Simulation summary

We ran HSE06 on a substitutional manganese impurity at the magnesium site (Mn$_\text{Mg}$) in Mg$_{4}$LaZn$_{8}$ in C2/m, No. 12 (1 in 8) and found that its N(E) within ~0.4 eV of E$_{F}$ is 0.254 states/eV per atom, its spin polarization around the Fermi energy is -5.15 %, its total spin magnetic moment of the cell is 4.624 Bohr magnetons and its largest on-site spin moment is 4.537 Bohr magnetons.
When the (101) surface of MnNi2 in I41/amd (10.4 Å film) is calculated with r2SCAN, the magnetic moment is 1.73 Bohr magnetons per atom.
We ran MN15-L on rutile VO$_{2}$ in P4$_{2}$/mnm, No. 136 and found that its N(E) within ~0.4 eV of E$_{F}$ is 0.425 states/eV per atom, its spin polarization around the Fermi energy is 100 % and its largest on-site spin moment is 1.256 Bohr magnetons.
When the (100) K$_{2}$CdGeO$_{4}$ surface in I-4, No. 82 (11.8 Å film) is calculated with LDA (remark: doubtful: it includes the strain energy of another functional's geometry), the surface energy σ is 0.58 J/m^2.
When Ga2NP in P-4m2 is calculated with HSE06, the calculated widest band gap in the vicinity of the Fermi level is 1.488 eV and the calculated gap between the highest occupied and lowest unoccupied levels is 1.488 eV.
We ran GAM on CsHgBrICl in P21/m and found that its mean atomic volume is 46.9 Å3/atom.
When Mn8Ge in I4/mmm is calculated with vdW-DF2, the N(E) within ~0.4 eV of E$_{F}$ is 1.418 states/eV per atom.
When the (11-20) surface of MgZn3Se3Te in R3m (10.3 Å film) is calculated with rMS-RPBEl, the EA is 3.36 eV.
We ran HSE06 on Rb$_{2}$NaAsF$_{6}$ in Fm-3m, No. 225 and found that its calculated widest band gap in the vicinity of the Fermi level is 5.986 eV and its calculated gap between the highest occupied and lowest unoccupied levels is 5.986 eV.
We ran PET-OMat-S+D3(BJ) (machine-learned potential) on a substitutional gold impurity at the cadmium site (Au$_\text{Cd}$) in AgCdInSe$_{3}$ in Cm, No. 8 (1 in 6) and found that its substitution energy E$_{sub}$ is 1.62 eV.
We ran MS0 on the (101) CaBi$_{2}$F$_{8}$ surface in I4/mmm, No. 139 (10.0 Å film) and found that its EA is 3.34 eV.
When the (010) BaCo$_{2}$Ga$_{5}$ surface in Immm, No. 71 (10.3 Å film) is calculated with PBEsol (remark: doubtful), the N(E) within ~0.2 eV of E$_{F}$ is 0.518 states/eV per atom.
We ran MS-B86bl on the neutral oxygen self-interstitial (O$_\text{i}$) in Ba$_{3}$Ti$_{2}$SnO$_{9}$ in Cmm2, No. 35 (30-atom cell, from the pure elements) (remark: doubtful: it includes the strain energy of another functional's geometry) and found that its formation energy is 1.94 eV.
When an isolated sheet of Sb$_{2}$Se$_{3}$ is calculated with r2SCAN, the ionization energy is 5.14 eV.
We ran rev-vdW-DF2 on a substitutional gallium impurity at the tin site (Ga$_\text{Sn}$) (14-fold site) in Nb$_{4}$Sn$_{3}$ in I4/mmm, No. 139 (1 in 15) (remark: doubtful: it includes the strain energy of another functional's geometry) and found that its substitution energy E$_{sub}$ is -0.14 eV.
We ran r2SCAN on InAlAs2 in Amm2 and found that its a-axis lattice constant is 16.02 Å, its b-axis length is 5.321 Å and its unit-cell parameter c is 5.964 Å.
We ran r2SCAN on an isolated sheet of NiS$_{2}$ and found that its calculated widest band gap in the vicinity of the Fermi level is 1.044 eV and its calculated gap between the highest occupied and lowest unoccupied levels is 1.044 eV.
When the neutral aluminum vacancy (V$_\text{Al}$) (site 4 of 6) in RuCoCu$_{2}$Al$_{6}$ in P3m1, No. 156 (40-atom cell, from the pure elements) is calculated with HSE06 (remark: doubtful: it includes the strain energy of another functional's geometry), the formation energy is 3.06 eV.
When the (100) YbFe$_{4}$Ge$_{2}$ surface in P4$_{2}$/mnm, No. 136 (10.6 Å film) is calculated with SevenNet-l3i5 (machine-learned potential), the surface energy σ is 0.86 J/m^2.
We ran PBEsol on Cs$_{2}$K$_{2}$ZnSb$_{2}$ in R-3m, No. 166 and found that its enthalpy of formation is -0.41 eV per atom.
When the (101) Mn$_{2}$Pd$_{3}$ surface in I4/mmm, No. 139 (9.0 Å film) is calculated with PBEsol (remark: not the ground state), the N(E) within ~0.2 eV of E$_{F}$ is 0.497 states/eV per atom, the spin polarization around the Fermi energy is -15.75 % and the largest on-site spin moment is 4.185 Bohr magnetons.
When the neutral lutetium vacancy (V$_\text{Lu}$) (8-fold site) in Lu$_{5}$Rh$_{3}$ in P6$_{3}$/mcm, No. 193 (32-atom cell, Rh-rich) is calculated with r2SCAN, the formation energy is 0.40 eV.
When neutral tin on the germanium site (Sn$_\text{Ge}$) (site 3 of 8) in SnGe$_{4}$Si in P1, No. 1 (24-atom cell, from the pure elements) is calculated with PET-OMat-S (machine-learned potential), the formation energy is 0.11 eV.
We ran PBEsol+U on the (001) high-pressure orthorhombic FeP$_{4}$ surface (10.9 Å film) (remark: doubtful: it includes the strain energy of another functional's geometry) and found that its surface energy σ is 1.38 J/m^2.